Calculated properties

With r²SCAN, we obtain for BiCu2O2(PO4) [Pnma] a density of states effective mass for electrons of 10 m0, an effective density of states in the conduction band at 300 K of 7.9e+20 cm⁻³, an energy offset of the next same-spin conduction band of 0.00 eV, an effective hole mass of 6.1 m0, a density-of-states mass m_d* for holes of 5.1 m0 and a valence band effective density of states N_v at 300 K of 2.9e+20 cm⁻³.
With r²SCAN, we obtain for KPaTiO5 [C2/c] a density of states effective mass for electrons of 30 m0, an effective density of states in the conduction band at 300 K of 4.1e+21 cm⁻³, an energy of the next conduction band above the lowest one of 0.00 eV, an effective hole mass of 2.8 m0, a density-of-states mass m_d* for holes of 4.0 m0 and a valence band effective density of states N_v at 300 K of 2e+20 cm⁻³.
With r²SCAN, we obtain for Zr2NiPtSn2 [Pm] a density of states effective mass for electrons of 0.79 m0, an effective density of states in the conduction band at 300 K of 1.8e+19 cm⁻³, an energy of the next conduction band above the lowest one of 0.27 eV, an effective hole mass of 1.2 m0, a density-of-states mass m_d* for holes of 2.0 m0 and a valence band effective density of states N_v at 300 K of 7.2e+19 cm⁻³.
With r²SCAN, we obtain for SnB4S7 [Pmn2_1] a density of states effective mass for electrons of 1.2 m0, an effective density of states in the conduction band at 300 K of 3.4e+19 cm⁻³, an energy of the next conduction band above the lowest one of 0.00 eV, an effective hole mass of 0.75 m0, a density-of-states mass m_d* for holes of 0.76 m0 and a valence band effective density of states N_v at 300 K of 1.7e+19 cm⁻³.
With r²SCAN, we obtain for Sr2NdCu2GaO7 [Ima2] a density of states effective mass for electrons of 2.0 m0, an effective density of states in the conduction band at 300 K of 6.8e+19 cm⁻³, an energy offset of the next same-spin conduction band of 0.00 eV, an effective hole mass of 0.61 m0, a density-of-states mass m_d* for holes of 2.2 m0 and a valence band effective density of states N_v at 300 K of 8.3e+19 cm⁻³.
Calculations on LaMoO4 [I41/a] with r2SCAN+U yield a density of states effective mass for electrons of 2.9 m0, an effective density of states in the conduction band at 300 K of 1.2e+20 cm⁻³, an energy offset of the next same-spin conduction band of 0.00 eV, an energy offset to the CBM of the other spin channel of 0.45 eV, an effective hole mass of 4.3 m0 and a density-of-states mass m_d* for holes of 5.8 m0.
Calculations on RbYCo2Cl8 [C2/m] with r2SCAN+U+rVV10 yield a density of states effective mass for electrons of 16 m0, an effective density of states in the conduction band at 300 K of 1.7e+21 cm⁻³, an energy offset of the next same-spin conduction band of 0.23 eV, an effective hole mass of 15 m0, a density-of-states mass m_d* for holes of 16 m0 and a valence band effective density of states N_v at 300 K of 1.7e+21 cm⁻³.
Calculations on Ca7SBr12 [R-3] with r2SCAN+rVV10 yield a density of states effective mass for electrons of 2.0 m0, an effective density of states in the conduction band at 300 K of 7.3e+19 cm⁻³, an energy of the next conduction band above the lowest one of 0.28 eV, an effective hole mass of 3.3 m0, a density-of-states mass m_d* for holes of 4.3 m0 and a valence band effective density of states N_v at 300 K of 2.2e+20 cm⁻³.
With r²SCAN, we obtain for K2Li(SCN)3 [Pna2_1] a density of states effective mass for electrons of 5.6 m0, an effective density of states in the conduction band at 300 K of 3.3e+20 cm⁻³, an energy of the next conduction band above the lowest one of 0.00 eV, an effective hole mass of 3.5 m0, a density-of-states mass m_d* for holes of 5.6 m0 and a valence band effective density of states N_v at 300 K of 3.3e+20 cm⁻³.
With r2SCAN+rVV10, we obtain for Sr3TeS2 [P-3m1] a density of states effective mass for electrons of 1.0 m0, an effective density of states in the conduction band at 300 K of 2.5e+19 cm⁻³, an energy of the next conduction band above the lowest one of 1.53 eV, an effective hole mass of 1.0 m0, a density-of-states mass m_d* for holes of 1.8 m0 and a valence band effective density of states N_v at 300 K of 6.2e+19 cm⁻³.
With r²SCAN, we obtain for Zn4SiS6 [Cc] a density of states effective mass for electrons of 0.27 m0, an effective density of states in the conduction band at 300 K of 3.6e+18 cm⁻³, an energy of the next conduction band above the lowest one of 0.99 eV, an effective hole mass of 0.96 m0, a density-of-states mass m_d* for holes of 1.0 m0 and a valence band effective density of states N_v at 300 K of 2.5e+19 cm⁻³.
With r²SCAN, we obtain for BaVO2(AsO4) [P21/c] a density of states effective mass for electrons of 13 m0, an effective density of states in the conduction band at 300 K of 1.2e+21 cm⁻³, an energy of the next conduction band above the lowest one of 0.00 eV, an effective hole mass of 3.6 m0, a density-of-states mass m_d* for holes of 7.4 m0 and a valence band effective density of states N_v at 300 K of 5.1e+20 cm⁻³.
Calculations on Tl3ICl2 [Immm] with r2SCAN+rVV10 yield a density of states effective mass for electrons of 0.84 m0, an effective density of states in the conduction band at 300 K of 1.9e+19 cm⁻³, an energy of the next conduction band above the lowest one of 0.99 eV, an effective hole mass of 0.42 m0, a density-of-states mass m_d* for holes of 0.87 m0 and a valence band effective density of states N_v at 300 K of 2e+19 cm⁻³.
Calculations on SrCaGe [Pnma] with r²SCAN yield a density of states effective mass for electrons of 0.41 m0, an effective density of states in the conduction band at 300 K of 6.5e+18 cm⁻³, an energy of the next conduction band above the lowest one of 0.64 eV, an effective hole mass of 0.72 m0, a density-of-states mass m_d* for holes of 1.9 m0 and a valence band effective density of states N_v at 300 K of 6.6e+19 cm⁻³.
Calculations on NaCaBrCl2 [P2_1/m] with r2SCAN+rVV10 yield a density of states effective mass for electrons of 0.44 m0, an effective density of states in the conduction band at 300 K of 7.4e+18 cm⁻³, an energy of the next conduction band above the lowest one of 0.52 eV, an effective hole mass of 6.0 m0, a density-of-states mass m_d* for holes of 7.8 m0 and a valence band effective density of states N_v at 300 K of 5.5e+20 cm⁻³.
Calculations on GaAlN2 [P3m1] with r²SCAN yield a density of states effective mass for electrons of 0.25 m0, an effective density of states in the conduction band at 300 K of 3.1e+18 cm⁻³, an energy of the next conduction band above the lowest one of 2.77 eV, an effective hole mass of 1.6 m0, a density-of-states mass m_d* for holes of 2.7 m0 and a valence band effective density of states N_v at 300 K of 1.1e+20 cm⁻³.
With r2SCAN+rVV10, we obtain for C3H3N3O2 [P21/c] a density of states effective mass for electrons of 5.0 m0, an effective density of states in the conduction band at 300 K of 2.8e+20 cm⁻³, an energy of the next conduction band above the lowest one of 0.00 eV, an effective hole mass of 3.5 m0, a density-of-states mass m_d* for holes of 4.8 m0 and a valence band effective density of states N_v at 300 K of 2.6e+20 cm⁻³.
Calculations on RbUSbO6 [Imma] with r²SCAN yield a density of states effective mass for electrons of 21 m0, an effective density of states in the conduction band at 300 K of 2.4e+21 cm⁻³, an energy of the next conduction band above the lowest one of 0.00 eV, an effective hole mass of 1.5 m0, a density-of-states mass m_d* for holes of 1.4 m0 and a valence band effective density of states N_v at 300 K of 4.3e+19 cm⁻³.
Calculations on Cs3CeEr3Se8 [R-3m] with r2SCAN+rVV10 yield a density of states effective mass for electrons of 27 m0, an effective density of states in the conduction band at 300 K of 3.4e+21 cm⁻³, an energy of the next conduction band above the lowest one of 0.18 eV, an effective hole mass of 1.1 m0, a density-of-states mass m_d* for holes of 2.4 m0 and a valence band effective density of states N_v at 300 K of 9.2e+19 cm⁻³.
Calculations on BaYCuSe3 [Cmcm] with r2SCAN+rVV10 yield a density of states effective mass for electrons of 0.64 m0, an effective density of states in the conduction band at 300 K of 1.3e+19 cm⁻³, an energy of the next conduction band above the lowest one of 0.47 eV, an effective hole mass of 0.74 m0, a density-of-states mass m_d* for holes of 0.81 m0 and a valence band effective density of states N_v at 300 K of 1.8e+19 cm⁻³.
Calculations on La3CuGeS7 [P6_3] with r²SCAN yield a density of states effective mass for electrons of 1.6 m0, an effective density of states in the conduction band at 300 K of 5.1e+19 cm⁻³, an energy of the next conduction band above the lowest one of 0.28 eV, an effective hole mass of 2.4 m0, a density-of-states mass m_d* for holes of 3.4 m0 and a valence band effective density of states N_v at 300 K of 1.6e+20 cm⁻³.
Calculations on Rb2Yb2SbP [P4mm] with r2SCAN+rVV10 yield a density of states effective mass for electrons of 0.95 m0, an effective density of states in the conduction band at 300 K of 2.3e+19 cm⁻³, an energy of the next conduction band above the lowest one of 0.23 eV and an energy separation between the two highest valence bands of 0.00 eV.
Calculations on Ga2TeSeS [Cc] with r2SCAN+rVV10 yield a density of states effective mass for electrons of 0.36 m0, an effective density of states in the conduction band at 300 K of 5.4e+18 cm⁻³, an energy of the next conduction band above the lowest one of 0.00 eV, an effective hole mass of 1.1 m0, a density-of-states mass m_d* for holes of 2.1 m0 and a valence band effective density of states N_v at 300 K of 7.9e+19 cm⁻³.
With r2SCAN+rVV10, we obtain for Tl2HgAuCl6 [C2/m] a density of states effective mass for electrons of 9.2 m0, an effective density of states in the conduction band at 300 K of 7e+20 cm⁻³, an energy offset of the next same-spin conduction band of 1.24 eV, an effective hole mass of 7.2 m0, a density-of-states mass m_d* for holes of 7.0 m0 and a valence band effective density of states N_v at 300 K of 4.7e+20 cm⁻³.
With r2SCAN+rVV10, we obtain for TlRuO3 [R-3] a density of states effective mass for electrons of 16 m0, an effective density of states in the conduction band at 300 K of 1.6e+21 cm⁻³, an energy offset of the next same-spin conduction band of 0.19 eV, an effective hole mass of 0.59 m0, a density-of-states mass m_d* for holes of 0.63 m0 and a valence band effective density of states N_v at 300 K of 1.3e+19 cm⁻³.
With r²SCAN, we obtain for GdCoH3 [Cmcm] a density of states effective mass for electrons of 1.1 m0, an effective density of states in the conduction band at 300 K of 3e+19 cm⁻³, an energy offset of the next same-spin conduction band of 0.00 eV, an effective hole mass of 3.2 m0, a density-of-states mass m_d* for holes of 5.6 m0 and a valence band effective density of states N_v at 300 K of 3.4e+20 cm⁻³.
With r2SCAN+rVV10, we obtain for C4H4N8 [P2_1/c] a density of states effective mass for electrons of 2.8 m0, an effective density of states in the conduction band at 300 K of 1.2e+20 cm⁻³, an energy of the next conduction band above the lowest one of 0.17 eV, an effective hole mass of 3.8 m0, a density-of-states mass m_d* for holes of 6.9 m0 and a valence band effective density of states N_v at 300 K of 4.6e+20 cm⁻³.
With r2SCAN+rVV10, we obtain for LiTl3Ce2S6 [C2/m] a density of states effective mass for electrons of 29 m0, an effective density of states in the conduction band at 300 K of 4e+21 cm⁻³, an energy of the next conduction band above the lowest one of 0.00 eV, an effective hole mass of 0.94 m0, a density-of-states mass m_d* for holes of 1.1 m0 and a valence band effective density of states N_v at 300 K of 2.9e+19 cm⁻³.
Calculations on Cs2PbCl3F [Immm] with r2SCAN+rVV10 yield a density of states effective mass for electrons of 1.1 m0, an effective density of states in the conduction band at 300 K of 2.9e+19 cm⁻³, an energy of the next conduction band above the lowest one of 0.09 eV, an effective hole mass of 0.45 m0, a density-of-states mass m_d* for holes of 1.2 m0 and a valence band effective density of states N_v at 300 K of 3.5e+19 cm⁻³.
With r²SCAN, we obtain for B3 beryllium selenide a density of states effective mass for electrons of 0.82 m0, an effective density of states in the conduction band at 300 K of 1.9e+19 cm⁻³, an energy of the next conduction band above the lowest one of 1.54 eV, an effective hole mass of 0.56 m0, a density-of-states mass m_d* for holes of 1.9 m0 and a valence band effective density of states N_v at 300 K of 6.5e+19 cm⁻³.
With r2SCAN+rVV10, we obtain for C14H15NO3 [P2_1] a density of states effective mass for electrons of 6.4 m0, an effective density of states in the conduction band at 300 K of 4.1e+20 cm⁻³, an energy of the next conduction band above the lowest one of 0.03 eV, an effective hole mass of 12 m0, a density-of-states mass m_d* for holes of 6.6 m0 and a valence band effective density of states N_v at 300 K of 4.3e+20 cm⁻³.
With r²SCAN, we obtain for SrCuNpO5 [P-1] a density of states effective mass for electrons of 3.5 m0, an effective density of states in the conduction band at 300 K of 1.6e+20 cm⁻³, an energy offset of the next same-spin conduction band of 0.24 eV, an energy offset to the CBM of the other spin channel of 1.28 eV, a density-of-states mass m_d* for holes of 25 m0 and a valence band effective density of states N_v at 300 K of 3e+21 cm⁻³.